{"formula": "monoclinic Mg2Rb2S3", "sg": "C2/m", "xc": "r2SCAN+rVV10", "E_above_hull [meV atom⁻¹]": 12, "crystal binding energy relative to isolated atoms [eV per atom]": 3.64, "density [g cm⁻³]": 2.76}
{"formula": "monoclinic Mn3TeO8", "sg": "C2/m", "xc": "r2SCAN+U+rVV10", "E_above_hull [meV atom⁻¹]": 1, "density [g cm⁻³]": 5.49, "formation energy E_f calculated with spin–orbit coupling (SOC) [eV per atom]": -1.707}